DFT results

According to TM, D022 NbPd₃ (I4/mmm) has a density of states N(E) averaged over approximately EF ± 0.2 eV of 0.467 states/eV per atom and a mean Fermi speed of 4.547 10⁵ m/s.
At the r2SCAN+D3(BJ) level, C9H6FeO8 (P-1) (at 1 GPa) (remark: without LO-TO splitting) shows a highest-frequency Γ mode without LO–TO splitting of 3204 1/cm.
At the MACE-MPA-0 (machine-learned potential) level, MgSn₂Se₃ (C2/c) shows a transverse wave speed cT in a polycrystalline solid of 1.943 km/s and a Debye temperature from elastic wave velocities of 219.0 K.
According to GGA-PBEsol, CdGa2SiAs4 (I-42m) has a bulk modulus K of 69 GPa.